At the LDA level, Ge$_2$BiInS$_5$ [P3m1] (remark: doubtful: it includes the strain energy of another functional's geometry) shows a formation energy of -0.45 eV/atom.
At the r2SCAN+rVV10 level, LiPd2Sn [Fm-3m] shows a formation energy of -0.66 eV/atom.
At the PET-OMat-S (machine-learned potential) level, CdNiSeTe [Cm] shows a formation energy of -0.26 eV/atom.
According to LDA, AuInSn [Cm] has a formation energy of -0.24 eV/atom.
According to RPBE, LaLuGa$_2$O$_6$ [P4/mmm] (remark: doubtful: it includes the strain energy of another functional's geometry) has a formation energy of -2.20 eV/atom.
At the rev-vdW-DF2 level, GeMoS2Se2 [Cm] shows a formation energy of -0.32 eV/atom.
According to PBE, GaAl$_2$ [Cmcm] has a formation energy of 0.03 eV/atom.
At the LAK level, TiMo [C2/m] (remark: doubtful: it includes the strain energy of another functional's geometry) shows a formation energy of 0.12 eV/atom.
At the PBE level, LiYZn$_4$Ge$_4$ [P4mm] (remark: doubtful: it includes the strain energy of another functional's geometry) shows a formation energy of -0.19 eV/atom.
According to PBE, ordered Cd$_{0.2}$Zn$_{0.8}$S$_{0.2}$Te$_{0.8}$ [Imm2] has a formation energy of -0.51 eV/atom.
According to r2SCAN, GaAl$_2$AsSb$_2$ [Imm2] has a formation energy of -0.32 eV/atom.
According to SCAN, Hg7SeSTe5 [Cm] (remark: doubtful: it includes the strain energy of another functional's geometry) has a formation energy of -0.16 eV/atom.
At the PBEsol level, CrTiHfN$_3$ [P3m1] shows a formation energy of -1.49 eV/atom.
According to PBE, Na$_3$AsSe$_4$ [P$\bar{4}$2$_1$c] (remark: doubtful: it includes the strain energy of another functional's geometry) has a formation energy of -0.69 eV/atom.
According to AM05, SnSiO4 [F-43m] has a formation energy of -1.83 eV/atom.
At the r2SCAN level, NiCu$_9$ [P$\bar{6}$m2] shows a formation energy of 0.01 eV/atom.
According to SevenNet-l3i5+D3(BJ) (machine-learned potential), ordered Hf$_{0.5}$Zr$_{0.5}$S$_2$ [Pmmn] has a formation energy of -1.48 eV/atom.
At the PBE+D3(BJ) level, LiAuCl$_2$ [R$\bar{3}$m] (remark: doubtful: it includes the strain energy of another functional's geometry) shows a formation energy of -0.86 eV/atom.
According to rVV10, GaGe [P6$_3$mc] (remark: doubtful: it includes the strain energy of another functional's geometry) has a formation energy of 0.17 eV/atom.
At the r2SCAN+rVV10 level, BVCGe [R3m] (remark: doubtful: it includes the strain energy of another functional's geometry) shows a formation energy of 0.14 eV/atom.
At the LDA level, AgAlSSe [R3m] shows a formation energy of -0.57 eV/atom.
According to LDA, CsTiOSe [Pmm2] has a formation energy of -1.77 eV/atom.
According to LDA, cubic lead hafnium oxide (started as Pm-3m) has a formation energy of -2.79 eV/atom.
According to SevenNet-0+D3(BJ) (machine-learned potential), GeSi3O8 [C2] has a formation energy of -2.56 eV/atom.
At the MACE-MPA-0 (machine-learned potential) level, rock-salt BaSe [Fm-3m] shows a formation energy of -2.05 eV/atom. Experiment gives it a formation enthalpy of -89 kcal/mol (298.15 K).
According to MACE-MPA-0 (machine-learned potential), Hf$_2$N$_2$O [Cmc2$_1$] (remark: doubtful: it relaxed to a cell whose proportions differ from the given one's by over 8%) has a formation energy of -2.32 eV/atom.
At the PBEsol level, ordered Pt$_2$Si$_{0.25}$Ge$_{0.75}$ [P$\bar{6}$m2] (remark: doubtful: it includes the strain energy of another functional's geometry) shows a formation energy of -0.31 eV/atom.
At the PBE+U level, LiCrSi$_2$O$_6$ pyroxene [C2/c] shows a formation energy of -2.93 eV/atom.
According to MACE-MPA-0 (machine-learned potential), ZrVSe$_4$ [Pc] has a formation energy of -0.82 eV/atom.
At the BLYP level, InGaAlSb$_3$ [P3m1] shows a formation energy of -0.28 eV/atom.
According to SevenNet-0 (machine-learned potential), NaLiSb2F12 [R-3m] has a formation energy of -2.50 eV/atom.
At the MACE-MPA-0 (machine-learned potential) level, ordered Mg$_{0.5}$Cd$_{0.5}$SnS$_2$ [Amm2] shows a formation energy of -0.61 eV/atom.